crystal; space group; case; theory; remark; result
Co3Ga4(0001) surface; R-3m; 6.4 Å film; HSE06; doubtful: it includes the strain energy of another functional's geometry; surface energy 1.5 J/m²
Sr4Ag; Pm-3m; neutral interstitial N (N_{i}), 35-atom cell; HSE06; -; density of states within about 0.4 eV of the Fermi level 0.777 states/eV per atom